DFT results

Si(100)-(2×1):H with H–Si–Si–H dimers, C atom (in C10H10Ni; bonded to H and 2 C, and to Si of the surface; one of 2 alike) of reacted NiCp2 (inserted into a surface Si-Si bond), coverage 0.85 per nm² / r2SCAN+rVV10 (remark: other products may be lower) / bond length C-H: 1.10 Å / shortest bond length C-C: 1.52 Å / longest bond length C-C: 1.56 Å / bond length C-Si (to the surface): 1.92 Å / height above the adsorbate-free surface's top heavy atom: 1.7 Å
amorphous SiO2 with 4.1 OH per nm², reaction O-H* + AlMe3 → O-AlMe2* + CH4 (AlMe3 = trimethylaluminium) at a full inhibitor layer of (dimethylamino)trimethylsilane (bound by SiMe3(NMe2) + H* → SiC3H9* + C2H7N; 2.8 per nm²), 1.45 nm² cell, gas at 10 Pa / transition-state theory on rev-vdW-DF2//r2SCAN+rVV10 (remark: not checked against measurements; one patch of a glass that a learned potential made; the slab has a lower form; with estimated vibrations) / log10 of the net rate per site in s⁻¹, ignoring competing reactions (150 °C): -12.2 / log10 of the net rate per site in s⁻¹, ignoring competing reactions (250 °C): -10.5 / log10 of the net rate per site in s⁻¹, ignoring competing reactions (350 °C): -9.4
Zr-Au compound ZrAu3 (Pmmn), with the a axis shorter than b / PBEsol + Boltzmann transport (remark: the same calculation in r2SCAN missed its lab check) / phonon-limited resistivity at 373 K (along a): 36.1 μΩ cm / phonon-limited resistivity at 373 K (along b): 21.8 μΩ cm / phonon-limited resistivity at 373 K (along c): 51.0 μΩ cm / phonon-limited resistivity at 373 K (averaged over directions): 32.2 μΩ cm
amorphous InGaZnO4 of low density (4.75 g/cm³), O atom (bonded to 1 In and 2 Ga; 2.97 Å from the defect) at an O vacancy (charge 0; the missing O was bonded to 1 In and 2 Zn; nearest metals In at 2.0 Å, Zn at 2.2 Å, Zn at 2.6 Å, Ga at 3.1 Å and Ga at 3.3 Å) / LAK on r2SCAN geometries (remark: such values missed their lab check; a learned potential made the glass; includes a lasting rearrangement of the glass) / quadrupole coupling C_Q of ¹⁷O: -4.81 MHz
polar orthorhombic (Pca21) Hf0.5Zr0.5O2 with Sr on 3.12% of the cation sites and compensating vacancies on 1.56% of the O sites, (111) film at 0% biaxial strain, one quasi-random Zr16Hf15SrO63 cell / r2SCAN+rVV10 / density: 8.042 g/cm³ / effective polar phonon frequency: 303 cm-1
a free-standing (100) film of 10 cation layers cut from tetragonal (P42/nmc) HfO2, indexed on a 3.6 × 3.6 × 5.2 Å cell, bare / LDA on r2SCAN+rVV10 geometries (remark: not checked against measurements) / energy of the crystal that it was cut from relative to the bulk monoclinic (P21/c) phase: 114.6 meV per cation
Ag (Fm-3m), isolated [100] nanowire with a diameter of 1.06 nm, made, 21 atoms per repeat / r2SCAN / mean change in bond length on relaxing from the ideal cut: -1.4 % / largest distance between nuclei across the wire: 8.9 Å
reaction Al(EtCp)I* → AlI* + (EtCp)* on Al/Ni-terminated NiAl(110) / RPBE//rev-vdW-DF2 (remark: this method puts whole depositions too far uphill) / reaction energy (each species adsorbed separately): 0.41 eV